First-principles data

[ωB97M-V/SMD//B3LYP-D4] first reaction intermediate in the aqueous-phase scission of the Si–O linkage of Si(OSiH3)F2–OSiH3 (modelling SiO2) by F⁻, 4 further explicit waters, etchant at 1 mol/L, associative path; at this point: adduct: Wiberg bond order (WBO) of the silicon–oxygen bond to the leaving group = 0.66, intrinsic atomic orbital (IAO) charge on the Si center = 1.99 e, IAO atomic charge on the departing O atom = -1.01 e
[harmonic transition-state theory on optB88-vdW//rev-vdW-DF2] reaction Mo(PhMe)2* + O* → Mo(PhMe)* + cyclo[C(CH3)(O)CHCHCHCHCH]* on Mo(110) (remark: the same calculation in rev-vdW-DF2 missed its lab check on barriers; an adsorbate's ring lies on the surface, and has nearly left its metal; the path may rise further; only an estimate, as no saddle converged): base-10 logarithm of the per-site reverse rate constant in s⁻¹ at 300 °C and unit coverages = -9.7
[r²SCAN] ZrAl3 in I4/mmm, D023 structure, in shear on (001) along [010], other stresses relaxed: length of the most stretched Zr–Al bond at 0% shear strain = 3.017 Å, length of the most stretched Zr–Al bond at 1.4% shear strain = 3.041 Å, length of the most stretched Zr–Al bond at 3.5% shear strain = 3.080 Å, length of the most stretched Zr–Al bond at 7% shear strain = 3.150 Å, length of the most stretched Zr–Al bond at 10.5% shear strain = 3.229 Å, length of the most stretched Zr–Al bond at 14% shear strain = 3.323 Å
[r2SCAN+rVV10] N-covered W(110) at a coverage of 3.5 N atoms/nm², starting from the clean surface, cell area 0.85 nm²: Q_Bader (mean, before modification) of surface W that ends up bonded to 1 added N = -0.07 e, final-state mean Bader charge of surface tungsten bonded to 1 added N = 0.36 e, initial mean bond distance to back-bonded W neighbors, intact bonds, for surface W that takes up 1 added N = 2.717 Å, avg. W-W back bond length, modified surface, intact bonds, surface W with 1 added N = 2.736 Å
[r2SCAN+rVV10] GaN(10-10), with one NH2 on each top Ga and one H on each top N, band of the N-H stretch of weakly hydrogen-bonded NH bonded to three Ga (one mode per cell) at the reacting site after the step N-H* + HfCl4 → N-HfCl3* + HCl, 1.0 nm² cell (remark: the product may have lower forms): ω_harm = 3351 cm-1, vibrational wavenumber in the harmonic approximation with hydrogen exchanged for deuterium = 2448 cm-1
[r2SCAN with half a core hole] amorphous oxide of Ga and Zn in the atomic ratio 1:1, O atom (neighbours Ga at 1.85 Å (which has 4 O), Ga at 1.86 Å (4 O), Zn at 2.10 Å (3 O); 3.36 Å from the defect) at an O vacancy (charge 0; the missing O was bonded to 2 Ga and 1 Zn; nearest metals Ga at 1.6 Å, Zn at 1.7 Å, Ga at 2.8 Å, Zn at 3.0 Å and Ga at 3.2 Å) (remark: such values missed their lab check; a learned potential made the glass): O K-edge absorption onset shift relative to the same atom without the defect = -0.38 eV, E_centroid(with defect) − E_centroid(without defect) for the same atom's O K-edge absorption = -0.10 eV
[optB88-vdW on rev-vdW-DF2 geometries] bare Al(111) surface, ordered monolayer of the carboxylic acid C7HF5O2 (R-COOH → RCOO* + ½ H2, R = pentafluorophenyl), Γ = 2.9 molecules nm⁻², 1/cell (remark: not checked against measurements; noisy by about 0.05 eV): work function of the bare surface = 4.20 eV
[optB88-vdW//rev-vdW-DF2] single H atom bound to the Co/Si-terminated CoSi(100) slab already bearing 5.1 I adatoms per nm², A = 1.17 nm² (remark: the same calculation in rev-vdW-DF2 missed its lab check on clean surfaces; the search may have missed a lower arrangement of the layer): energy of formation from H2(g) = -0.08 eV, shift in adsorption energy vs. the clean surface (positive if weaker) = 0.11 eV
[HSE06 on r2SCAN geometries] P6_3mc InN with a substitutional C_In concentration of 8.9×10²⁰ cm⁻³ (2.78% of In sites), neutral dopants repeated periodically, r2SCAN lattice constants of the undoped host, site symmetry m (Cs), SOC neglected (remark: this method missed its lab check): height of the Fermi level above the valence band top = 2.015 eV, doping-induced increase in optical bandgap = 1.525 eV, optical m* for n-type carriers = 0.427 m_0, unscreened plasma energy ħω_p = 1.70 eV
[HSE06-D3(BJ)//r2SCAN+rVV10] α-cristobalite SiO2(101) with an F coverage of 4.9 nm⁻², ligand transfer F* + SiBr(CH3)3 → Br* + SiF(CH3)3, which hands Br to a top Si atom (originally bonded to 3 O and 1 F), cell area 1.63 nm² (remark: r2SCAN+rVV10 missed its lab check on barriers): E(TS) − E(adsorbed state) = 1.96 eV, ETS relative to the separated reactants = 1.46 eV, reverse activation energy from the adsorbed products = 1.67 eV, effective barrier including desorption, defined as the largest rise from any state to a later state = 1.96 eV
[r2SCAN ΔSCF on r2SCAN+rVV10 geometries] hydroxylated anatase TiO2(001) slab with 4.7 terminally bound OH per nm² of surface, Ti atom (in C2H8NOTi; bonded to O and N, and to 2 O of the surface) of the adsorbed product of the step (O)2Ti(NMe2)2* + H2O → (O)2Ti(NMe2)(OH)* + HNMe2 (earlier: Ti(NMe2)4 binds at O-H and loses NMe2 as HNMe2, then the grafted group loses NMe2 as HNMe2 to another O-H), adsorption density 0.78 nm⁻² (remark: its lab check passed, but had no case like this; the real surface's full reconstruction is left out; one NMe2 had taken a further hydrogen beforehand, which the equation doesn't show; the product may have lower forms; less sure, as electrons probably drifted into a level that the hole pulls down; less sure for a transition metal in a compound): XPS chemical shift of Ti 2p3/2 from the substrate component = -0.23 eV, Ti 2p3/2 final-state shift vs. the substrate line = 0.57 eV
[r2SCAN molecular dynamics] restructured a-Si3N4 with NH2 and NH, one impact of a neutral 5 eV O atom, incident along the normal, aimed at a point 0.1 Å from the highest Si atom, on a line that passes 0.60 Å from H 0.7 Å above the top and 0.66 Å from N at the top, slab at 0 K (remark: not checked against measurements; a longer run might end differently; one trajectory, not a mean; a learned potential made the glass): z_top − z_O for the O that stays, relaxed, with z_top the host's highest atom = 0.4 Å, number of bonds of the slab remaining broken among retained atoms, after relaxation = 2, newly formed bond count in the slab among the atoms that remain, after relaxation = 0.00
[RPBE] a single Ru adatom on Au(111) under 3% of biaxial tension (remark: not checked against measurements; the adatom is metastable, as it's lower once it enters or rearranges the surface; probably depends on the cell's size): Ea (exchange mechanism, adatom with surface atom) = 0.087 eV
[rev-vdW-DF2] the reaction PF2* → PF* + F* on Pt(111) (remark: this method missed its lab check): energy barrier for the surface reaction from the adsorbed initial state = 1.12 eV
[PBE0-D3(BJ)//ωB97X-D3(BJ)] protolytic elimination of HCl from AlCl3 + PH3 to form Al(PH2)Cl2 in the gas phase: heat of reaction ΔH at 298 K = 91.0 kJ/mol
[G0W0@ωB97X-D3(BJ)//ωB97X-D3(BJ)] gaseous Ag(PF3), name: (trifluorophosphine)silver (remark: not checked against measurements): ionization energy of occupied level 13, counted from the highest, degenerate levels grouped = 39.7 eV
[RPBE//rev-vdW-DF2] reaction Ni(dmap)* → Ni* + dmap* on Al/Ni-terminated NiAl(110) precovered with 5.3 Al(CH3) per nm², 0.94 nm² cell, dmap: 1-dimethylamino-2-propoxide (remark: an adsorbed state may be short-lived; the saddle has no imaginary mode on a rigid slab; a lower path may have been missed; DFT didn't follow the whole path): activation energy of the reverse reaction from the separately adsorbed products = 1.43 eV
[B3LYP-D4/C-PCM] the second intermediate in the aqueous cleavage of the Si-N bond of Si(OSiH3)(NH2)2-NHSiH3 (a cluster model of silicon oxynitride) by HF with HCl, 3 further explicit waters, etchant at 1 mol/L, its parts already together, associative path; at this point: adduct: d(Si–N) for the bond to the leaving group = 1.769 Å, internuclear separation R(Si–F) of the new bond = 1.713 Å, angle between the newly bound group and the leaving group at the reaction center = 175 deg
[r2SCAN+rVV10] bare a-Al2O3, surface Al atom (bonded to 5 O; 2.5 Å below the adsorbate-free surface's top heavy atom) beside reacted ZnEt2 (split into C2H5Zn (on O) and C2H5 (on Al)), adsorption density 0.90 nm⁻² (remark: one small patch, and a learned potential made the glass; other products may be lower): distance from Al to its nearest bonded O neighbour = 1.77 Å, Al-O bond length (max) = 2.17 Å
[HSE] AlN, Mg_Al-B_Al pair, charge 0, spin 1/2, about Cs symmetry, nucleus: Al with 4 N at 1.84 to 1.89 Å, 1.89 Å from the atom with the most spin, mean of 2 alike: ²⁷Al quadrupolar coupling constant = 4.83 MHz, EFG asymmetry parameter η = 0.68, N↑ − N↓ in the atom's Voronoi cell = 0.000 electrons, s-orbital spin population in the atom's PAW sphere = -0.003 electrons, p contribution to the site's PAW-sphere spin magnetisation = -0.005 electrons, atomic d spin population ρd (PAW sphere) = 0.004 electrons
[HSE06 on r2SCAN geometries] amorphous Ga2O3, O atom (bonded to 3 Ga; 2.96 Å from the defect) at an O vacancy holding two H (charge +2; as one H on metal and a hydroxyl; the missing O was bonded to 3 Ga; nearest metals Ga at 1.8 Å, Ga at 1.9 Å, Ga at 2.3 Å, Ga at 3.0 Å and Ga at 3.7 Å) (remark: such values missed their lab check; a learned potential made the glass): C_Q (e²qQ/h) of ¹⁷O = 6.53 MHz
[CCSD(T)//PBE0-D3(BJ)] gas-phase reaction RuBr3 + NH3 → RuBr2(NH2) + HBr (remark: not checked against measurements; the program warned about an electronic state; the products need a change of spin; the barrier from the reactants' complex may be much higher): enthalpy of activation at 298 K (one step, relative to separated reactants) = 54.0 kJ/mol
[HSE06 ΔSCF] Si2N2O on (001)-oriented Si, Si atom (bonded to 1 O at 1.61 Å and 2 N at 1.65 to 1.70 Å; 2.6 Å from the defect's centre; 0.6 Å into the amorphous Si2N2O from the interface) at an O vacancy (charge +2; 2.8 Å into the amorphous Si2N2O from the interface) in a stack (remark: atoms' shifts narrowly missed their lab check; one small model of the interface; the frozen core made Si's shifts 12% too large in test molecules; includes this model's interface dipole): Si 2p core-level binding-energy shift ΔEB from the average peak position inside the pristine silicon = 3.01 eV
[r2SCAN+rVV10 with HSE06 band edges + a hydrogenic model with r2SCAN's band mass] α-Bi2Se3, N_Se defect, Wyckoff position 6c, coordinated by 3 Bi at an average distance of 2.85 Å, most favourable growth conditions, Δμ_N = -1.03 eV and Δμ_Se = -0.73 eV relative to the elemental phases (remark: not checked against measurements): defect formation energy at the valence band maximum (q = 0) = 3.56 eV
[r2SCAN+rVV10] OH adsorbed on hydroxylated wurtzite ZnO(0001), with 5.6 bridging OH per nm², coverage 0.92 × 10¹⁴ cm⁻², molecular state (remark: the program warned about an electronic state; a self-trapped state could be lower; the gap nearly closes, so it's sensitive to the cell and method; the slab has an unscreened polarization field; a bond of the surface opens): nonlocal dispersion contribution to the adsorption energy = -0.12 eV, ΔZPVE upon adsorption = 0.12 eV
[rev-vdW-DF2] cyclo[CH2CHCHCHCHCH] adsorbed on Si/Ti-terminated C54-TiSi2(131) (axes a < b < c) (remark: this method missed its lab check): formation energy referenced to gas-phase CH4 and H2 = 5.06 eV
[r²SCAN] amorphous oxide of In and Zn in the atomic ratio 1:2, In atom (bonded to 5 O at 2.09 to 2.22 Å) (the higher in coupling of 2 such), quenched structure 7, no defects (remark: such values missed their lab check, which had only other elements; a learned potential made the glass): nuclear quadrupole interaction constant C_Q(¹¹⁵In) = 198 MHz, EFG asymmetry parameter η = 0.72
[HSE06 on r2SCAN geometries] Si in Fd-3m, substitutional Ir on the Si site at a perfect 60° dislocation, Burgers vector 1/2⟨110⟩, line along ⟨110⟩, glide plane (111), core structure: glide set, with a 5/7 ring and its core atoms paired along the line, one defect per 15.4 Å of line (remark: the same calculation in r2SCAN missed its lab check): segregation energy from the bulk (charge state +1) to the dislocation core (charge state -1), Fermi level at mid-gap, sign chosen so that positive means attraction = 1.17 eV, binding energy to the dislocation in charge state 0 (positive = attractive) = 1.07 eV, binding energy to the dislocation in charge state -1 (positive = attractive) = 1.55 eV
[HISS] nitrogen vacancy with an added fluorine atom near the interface of Al2O3 deposited on GaN(0001), 0.9 Å into the GaN from its (000-1) nitrogen-face interface with Al2O3 (interface 2) (remark: one site in one model; shallow levels aren't counted): preferred charge state in the p-type limit (Fermi level at the GaN VBM) = 2 e, equilibrium charge state with EF at the conduction band edge of GaN = 0.00 e
[r²SCAN] 4H-SiC, complex formed by a silicon vacancy and a vanadium atom occupying a silicon lattice site, lowest-energy structure taken separately for each charge (remark: the spin is unsure; not checked against measurements): relaxation volume for q = -2, EF at the VBM = 4.6 Å³, V_rel (q = -2, EF = CBM) = 3.9 Å³, ∂E^f/∂ε_biax, (001) plane, tensile ε > 0, q = -2, EF = VBM = -136 meV/%, lowest slope of formation energy vs. tensile strain among defect orientations, uniaxial stress along [100], charge -2, Fermi level at the valence band maximum = -76 meV/%, upper limit over orientations of the formation energy vs. tensile strain slope, uniaxial stress along [100], charge -2, Fermi energy at the valence band edge = -36 meV/%
[rev-vdW-DF2//r2SCAN+rVV10] initially clean ZrN(100) with 2.4 nm⁻² of N replaced, each by 2 O, removal of one surface atom as ZrO2(g), cell area 0.84 nm² (remark: not checked against measurements; a rebuilt layer, which a real surface needn't reach; an upper bound): ΔE_removal at the most favorable site found, with any ligands drawn from the surface = 6.46 eV
[HSE06 on r2SCAN geometries] amorphous oxide of In and Zn in the atomic ratio 2:1, O atom (bonded to 3 In and 1 Zn; 3.05 Å from the defect) at interstitial H (charge -1; as a hydroxyl; nearest metals In at 2.4 Å, In at 2.5 Å, In at 2.6 Å, Zn at 2.6 Å and In at 2.9 Å) (remark: such values missed their lab check; a learned potential made the glass; the structure isn't a minimum in HSE06; it may ionize in a larger cell; metals trap two of the electrons, and in HSE06 such forms are almost never as stable as charge +1; includes a lasting rearrangement of the glass): C_Q (e²qQ/h) of ¹⁷O = 2.85 MHz